First-principles data

With DFT (PBEsol), we obtain for a neutral vacant indium site (Vac<sub>In</sub>) in Ag<sub>6</sub>InAl (R-3, no. 148) (32-atom cell) a DOS within ~0.4 eV of E<sub>F</sub> of 0.301 states/eV per atom.

With r²SCAN+D3(BJ), we obtain for Zr substituting for Bi in tetradymite-type Bi2Te2Se (R-3m) (1 in 14) a cell length a of 4.318 Å, a cell length c of 30.65 Å, a ⟨d<sub>NN</sub>⟩ (dopant site, 6-fold coordination) of 2.838 Å and a volume change per atom of -0.389 %.

Calculations on the Ba<sub>2</sub>MgBi<sub>2</sub>(100) surface (Cmc2<sub>1</sub>, no. 36) (9.9 Å film) with MS-PBEl yield an ionization energy of 3.34 eV.

Calculations on HfZrO (Cmmm, no. 65) with DFT (r2SCAN) yield a calculated density of 10.05 g/cm³, an avg. NN distance r<sub>NN</sub> of 2.192 Å, an average distance d<sub>avg</sub> from Zr to the 3 nearest atoms of 2.274 Å and an average distance d<sub>avg</sub> from Hf to the 3 nearest atoms of 2.244 Å.

Calculations on a neutral vacant aluminum site (Vac<sub>Al</sub>) (site 2 of 2) in Lu<sub>3</sub>AlO<sub>6</sub> (R-3, no. 148) (40-atom cell, from the pure elements) with DFT (r2SCAN) yield a formation energy E<sub>f</sub> of 13.10 eV.

With SOGGA, we obtain for the (10-10) surface of Zr3Pt2PdZn3 (P-62m) (6.2 Å film) (remark: doubtful: it includes the strain energy of another functional's geometry) a surface energy per unit area of 2.27 J/m^2.

Calculations on the (101) surface of Zn2GeTe4 (I-42m) (5.3 Å film) with DFT (PBEsol) yield a calculated VBM–CBM gap of 1.28 eV.

Calculations on the W<sub>2</sub>Mo<sub>5</sub>(101) surface (I4/mmm, no. 139) (9.3 Å film) with EAM (force field) yield a surface energy per unit area of 2.72 J/m^2.